First-principles data

Ta2Al3, (100) film, about 9 Å thick, with Cu for the outermost Al by r²SCAN → workfunction 4.11 eV
Sr3Ta2TiO9 (strontium tantalum titanium oxide) [P-3m1], neutral V_{Ta} center, 30-atom cell, chemical potentials of the pure elements by GGA-PBEsol → E_form 5.56 eV
RbKNaSb (rubidium potassium sodium antimonide) [P-3m1], (10-10) face, 9.7 Å thin film by HSE → ionization energy 2.52 eV
AsIn4NP2 [Pm], Se_{As} center, sublattice concentration 1/4 by r²SCAN → substitution energy E_sub -0.95 eV
AgBiF4 (silver bismuth fluoride) [I41md], (100) face, 11.5 Å thin film by r²SCAN → ionization energy 5.94 eV
Pb5S2SeTe2 [Imm2], (010) face, 6.2 Å thin film by HSE → theoretical smallest direct gap 1.823 eV
Sr5CaZn4 [P4/mmm], (110) surface, 8.2 Å film by r²SCAN → average nearest-neighbor distance 3.333 Å, film thickness t from the outermost nuclear positions 5.745 Å, shortest interatomic distance d_min 3.177 Å
Ca2Ti2SnO8 (calcium titanium tin oxide) [C2/m], (100) face, 10.4 Å thin film by HSE → ionization energy 4.64 eV
Co-Pt-Ni compound Co2PtNi3 [Amm2], (010) face, 3.9 Å thin film by HSEsol (remark: doubtful: it includes the strain energy of another functional's geometry) → surface energy 2.05 J/m²
YbCoIn5 [P4/mmm] by r2SCAN+SOC (remark: doubtful: the average over energy may be far from the value at the Fermi level itself, and can even change the other way) → electronic DOS in a window of about ±0.4 eV centered on the Fermi energy 1.495 states/eV per atom
WTiSi2 [Pmn21], (100) surface, 7.9 Å film by GGA-PBEsol → workfunction 4.36 eV
YNi4As2 (yttrium nickel arsenide) [P42/mnm], (001) face, 7.5 Å thin film by GGA-PBEsol → theoretical electronic band gap 0.00 eV
Y-In-Sn compound YInSn [P3m1] by vdW-DF-cx → electronic DOS in a window of about ±0.2 eV centered on the Fermi energy 0.171 states/eV per atom, average Fermi velocity 4.647 10⁵ m/s
Al3As2GaP2 [P3m1], neutral As_{P} center (next to 4 Al), 32-atom cell, chemical potentials of the pure elements by r²SCAN → E_form 0.23 eV
LiNbO2 (lithium niobium oxide) [P63/mmc], Na_{Nb} center, sublattice concentration 1/8 by PBEsol+SOC (remark: doubtful: the moment doesn't fit the electron count, so bands are partly filled on this k-mesh) → total magnetic moment per cell 1.877 μB, maximum site-projected spin moment 0.383 μB, maximum on-site orbital magnetic moment (absolute value) 0.007 μB
STa6Te3 [Amm2] by r2SCAN+D3(BJ) → average distance from S to its 5 nearest neighbors 2.592 Å
Pt-Ag compound PtAg3 [Pm-3m], Ni_{Pt} center, sublattice concentration 1/8 by HSE12s → electronic DOS in a window of about ±0.4 eV centered on the Fermi energy 0.242 states/eV per atom
Cu4Ge2HgS2Se6Zn [Cm] by WC (remark: doubtful: it includes the strain energy of another functional's geometry) → ΔHf -0.26 eV atom⁻¹
V-Mn-Al compound VMnAl2 [F-43m], (110) face, 12.4 Å thin film by r²SCAN (remark: doubtful) → average nearest-neighbor distance 2.533 Å, film thickness t from the outermost nuclear positions 11.24 Å, shortest interatomic distance d_min 2.512 Å
PtPd3Te8 (platinum palladium telluride) [C2/m] by LAK → electronic DOS in a window of about ±0.4 eV centered on the Fermi energy 0.437 states/eV per atom
Ni-Ag-Bi compound NiAgBi2 [P-3m1] by HSE → theoretical electronic band gap 0.00 eV
BaSrGa2Al2 [P4mm], Ge substituting for Ga (site 1 of 2), 1 in 8 by HISS+SOC → electronic DOS in a window of about ±0.4 eV centered on the Fermi energy 0.245 states/eV per atom
InP (indium phosphide), slab model of the (100) surface, thickness of about 14 Å, with substitution of the outermost P by Sb by DFT-LDA → ionization energy 4.30 eV
Hf-Ta-Ag compound HfTaAg [P4/nmm], (101) face, 12.8 Å thin film by r²SCAN → surface energy 2.11 J/m²
Ca6IrAg5 [Cmmm], (010) surface, 7.6 Å film by HSEsol (remark: doubtful) → electronic DOS in a window of about ±0.2 eV centered on the Fermi energy 0.404 states/eV per atom
Al4Co4Rh2Ru2Ta3Ti [Fmm2] by PET-OMat-S (machine-learned potential) → polycrystalline shear wave velocity 2.730 km s⁻¹, ΘD (elastic) 378.4 K
Fe-Pd-Ni compound Fe3Pd4Ni2 [C2/m] by SevenNet-0 (machine-learned potential) → G_Hill 36.49 GPa, polycrystalline Young's modulus (Hill) 101.5 GPa, highest Γ-point phonon frequency of the simulation cell 206.2 cm^-1, Poisson's ratio from the Hill-averaged bulk and shear moduli 0.391, aggregate compressional wave velocity VP 4.559 km s⁻¹, polycrystalline shear wave velocity 1.925 km s⁻¹
BrCl5Cs2Ru [I4mm], neutral V_{Ru} center, 36-atom cell, chemical potentials of the pure elements by r2SCAN+rVV10 (remark: doubtful: it includes the strain energy of another functional's geometry) → E_form 4.06 eV
HfTiN2 [R-3m], neutral Hf-on-Ti antisite, 28-atom cell, from the pure elements by GGA-PBEsol → E_form 0.13 eV
diamond-cubic Ge, Pt_{Ge} center, sublattice concentration 1/32 by r²SCAN → lattice parameter a 5.676 Å, average of the 4 shortest interatomic distances from the doping site 2.405 Å, change in average atomic volume 0.044 %
V-Ir-Cu-Ga compound VIrCuGa [F-43m], (110) face, 18.9 Å thin film by r²SCAN (remark: doubtful: the cells may be in different spin or electronic states, so their differences needn't come from the stated change) → surface energy 1.90 J/m²
Rh-Pd compound Rh2Pd7 [P-31m] by r²SCAN → electronic DOS in a window of about ±0.2 eV centered on the Fermi energy 1.943 states/eV per atom